Computed values

[LAK ΔSCF on r2SCAN geometries] InGaZnO4 (amorphous, low density, 5.24 g/cm³), O atom (neighbours Zn at 1.88 Å (which has 4 O), Zn at 1.93 Å (4 O), In at 2.01 Å (5 O); 2.99 Å from the defect) at an O vacancy holding one H (charge +1; as H on metal; the missing O was bonded to 2 In and 2 Zn; nearest metals In at 2.2 Å, Zn at 2.3 Å, Zn at 3.2 Å, In at 3.3 Å and Ga at 3.5 Å) (remark: not checked against measurements; a learned potential made the glass; includes a lasting rearrangement of the glass; without the cell's charged background, about 0.2 eV higher per unit of positive charge): core-level O 1s binding-energy shift (relative to its element's mean in the defect-free film) = -0.65 eV
[r2SCAN ΔSCF on r2SCAN+rVV10 geometries] dried amorphous SiO2 substrate with exposed, strained silicon sites and 1.4 × 10¹⁴ free OH groups per cm², O atom (in CO; bonded to C) of reacted CO (inserted into a surface Si-O bond), coverage 0.69 × 10¹⁴ cm⁻² (remark: its lab check passed, but had no case like this; one small patch, and a learned potential made the glass; the surface is metastable, as it has a lower form; other products may be lower): core-level O 1s binding energy (from the vacuum level of the adsorbate-free surface, calibrated to one measured line) = 538.08 eV, core-level O 1s binding-energy shift (relative to the substrate's own line) = -0.09 eV, initial-state part of the O 1s shift (relative to the substrate's own line) = -0.01 eV, final-state (screening) part of the O 1s shift (relative to the substrate's own line) = -0.08 eV
[r2SCAN with HSE06 band edges] c-In2O3, Mn_In, substituting at Wyckoff site 24d with 6 O around it at a mean 2.19 Å, best-case growth environment for doping, Mn and In chemical potentials -2.98 and -2.22 eV versus their elemental reservoirs (remark: not converged with the cell's size; the defect may not keep this charge in a larger cell; not checked against measurements): formation energy with Fermi level at valence band top (charge +3) = -2.12 eV
[r2SCAN meta-GGA] asymmetric 86° grain boundary in hexagonal close-packed ruthenium with boundary planes (8 -9 1 5)/(4 -3 -1 -15) (remark: not checked against measurements): grain boundary energy = 2.27 J/m²
[B2GP-PLYP-D3(BJ)//ωB97X-D3(BJ)] gas-phase dissociative electron attachment e⁻ + Nb(OMe)3 → Nb(OMe)2 + OCH3⁻ (remark: not checked against measurements): thermochemical threshold energy at 0 K = 2.71 eV
[rev-vdW-DF2] Ag_2 supported on non-terminated Si(100) with a p(2×2) buckled-dimer structure, most stable structure located, not reacted with the substrate (remark: the same calculation in r2SCAN+rVV10 missed its lab check; may include a change of the surface itself): binding energy per atom against isolated adatoms (positive if bound) = 0.09 eV, energy to detach one atom as an isolated adatom = 0.17 eV, energy per atom relative to the bulk metal = 0.29 eV, binding energy per atom against free atoms (positive if bound) = 2.48 eV
[DD-RSH-CAM] monoclinic HfO2, Ti_i (remark: a lower state may be missing; this method missed its lab check): highest stable charge = 4 e, lowest stable charge = -2 e
[transition-state theory on PBE0-D3(BJ)] gas-phase reaction IrF3 + H2 → IrHF2 + HF (remark: not checked against measurements; oxidative addition wasn't searched): log10 of the rate per molecule in s⁻¹ under 100 Pa of the co-reactant (200 °C) = 3.5, log10 of the rate per molecule in s⁻¹ under 100 Pa of the co-reactant (300 °C) = 3.6, log10 of the rate per molecule in s⁻¹ under 100 Pa of the co-reactant (400 °C) = 3.6
[CCSD(T) with measured sublimation enthalpies] reaction Mo(CH2CHCH2)Cp(CO)2(g) + 9 O2(g) → Mo(s) + 10 CO2(g) + 5 H2(g): reaction enthalpy at 298 K = -39.48 eV
[transition-state theory on r2SCAN+rVV10] a-Si3N4 slab terminated by NH2 (4.3 nm⁻²) and NH (4.3 nm⁻²), reaction [C2H3O2]* + Mo(NtBu)2(NMe2)2 → NMe2* + [C2H3O2]Mo(NtBu)2(NMe2) (Mo(NtBu)2(NMe2)2 = bis(tert-butylimido)bis(dimethylamido)molybdenum) at a full inhibitor layer of acetic acid (bound by AcOH + NH2* → C2H3O2* + NH3; 4.3 per nm²), 1.16 nm² supercell, gas pressure 10 Pa (remark: not checked against measurements; an unconfirmed saddle; crowded by its periodic images; its edge-sharing tetrahedra may be unusually reactive; one patch of a glass that a learned potential made; other bonds change too; the slab has a lower form; with estimated vibrations): log10 of the net rate per site in s⁻¹, ignoring competing reactions (150 °C) = -22.1, log10 of the net rate per site in s⁻¹, ignoring competing reactions (250 °C) = -18.9, log10 of the net rate per site in s⁻¹, ignoring competing reactions (350 °C) = -16.7
[r2SCAN+rVV10] AlMe2Cl adsorbed on hydroxylated α-Al2O3(1-102), with 4.1 terminal OH and 4.1 bridging OH per nm², intact molecule, surface coverage 0.82 nm^-2: deformation energy of the surface = 0.84 eV, deformation energy of the adsorbate = 0.66 eV, interaction energy of the deformed adsorbate and surface = -3.91 eV, nonlocal dispersion term of the adsorption energy = -0.38 eV
[GGA-PBEsol] Al-doped polar orthorhombic (Pca2_1) HfO2 with Al on 6.25% of cation sites, compensating vacancies on 1.56% and uncompensated vacancies on 1.56% of the O sites, stress-free, one SQS (Hf30Al2O62), homogeneous switching, polar layers become spacers and spacers become polar (remark: the same calculation in r2SCAN+rVV10 missed its lab check; real films switch at far lower fields): intrinsic coercive field from the path's steepest slope (forward) = 13.7 MV/cm, intrinsic coercive field from the path's steepest slope (backward) = 7.9 MV/cm